Simulation summary

CuNiAl₄Ru₄ (space group #83); optB88-vdW (remark: doubtful: it includes the strain energy of another functional's geometry); excess enthalpy over a mechanical mixture of P4/m CuAl₂Ru₂ and P4/m NiAl₂Ru₂ 0.614 meV atom⁻¹